Computed values

Within PBEsol on HSE06 geometries, rhodium incorporated on the gallium sublattice in wurtzite gallium nitride in #186 (charge -1, spin 3/2, about C3v symmetry, nucleus: Ga with 4 N at 1.93 to 1.95 Å, 6.38 Å from the atom with the most spin, mean of 6 alike) is found to have an atomic spin population (Voronoi partitioning) of 0.002 electrons.